Computed values

| Compound | Theory | Remark | Segregation energy, E_seg, with respect to the most stable bulk site in Mo (negative for attraction) [eV] |
|---|---|---|---|
| C diffusion along the Σ5 (001) twist grain boundary in bcc Mo | RPBE | the same calculation in r2SCAN missed its lab check | -2.69 |